DFT results

formula & symmetry & case & method & remark & result \\
\hline
tetragonal Sr4BiPO & I4mm, no. 107 & (100) facet, outermost layer Sr4BiPO, subsurface Sr4BiPO, from the bulk band edges & r2SCAN+rVV10 & - & ionization potential 3.50 eV \\
cubic scandium oxide & Ia-3, no. 206 & neutral vacancy on the Sc sublattice, site 24d at 0.29 0 0.25, Sc-rich & r²SCAN & - & defect formation energy 13.57 eV \\
tetragonal Al2BiAs (aluminum bismuth arsenide) & I-42d, no. 122 & (001) facet, outermost layer a half layer of Al, subsurface BiAs, from the bulk band edges & r2SCAN+rVV10 & - & electron affinity 4.02 eV \\
monoclinic ordered AgGaTe1.5Se0.5 & C2, no. 5 & vacancy on the Ga sublattice & r2SCAN+rVV10 with HSE06 band edges & further charges may be stable & transition level above valence band (-1/-2) 0.37 eV; transition level below conduction band (-1/-2) 0.89 eV; transition level above valence band (-2/-3) 0.74 eV; transition level below conduction band (-2/-3) 0.52 eV \\
triclinic Ba2P2TeO9 & P-1, no. 2 & (001) facet, outermost layer O, subsurface Ba, from the bulk band edges & HSE & - & ionization potential 7.11 eV \\
wurtzite GaN & P63mc & P on N's site next to Sc on Ga's site & HSE & P_N–Sc_Ga(+6) can rearrange into a lower defect; P_N–Sc_Ga(+6) may not be converged; shallow levels aren't counted & highest stable charge 6 e \\
trigonal Ca3Cu2Zn2As4 (calcium copper zinc arsenide) & P-3m1, no. 164 & Li at the Zn position, in the growth that favours it most & r2SCAN with HSE06 band edges & Its formation energy is below zero at every Fermi level, so either the crystal takes up this defect in bulk, or a competing phase that would limit it isn't listed & formation energy with Fermi level in mid gap -0.98 eV \\
tetragonal ZnBeTe2 (zinc beryllium telluride) & I-42d, no. 122 & (101) facet, outermost layer a half layer of Zn, subsurface Te, from the bulk band edges & HSE & - & ionization potential 5.61 eV \\